Simulation summary

formula & system & theory & remark & thermodynamic charge-state transition energy (0/-1) measured from the valence band top of 4H-SiC [eV] \\
\hline
interstitial H near the interface of nitrided SiO2 on 4H-SiC(11-20) & 1.5 Å into the 4H-SiC from interface 2, bonded to 1 N at charge +1, bonded to 2 Si at charge -1 & HISS & one site in one model; a metastable level in HSE06; its depth differs with its charge; the same calculation in HSE06 missed its lab check & 2.53 \\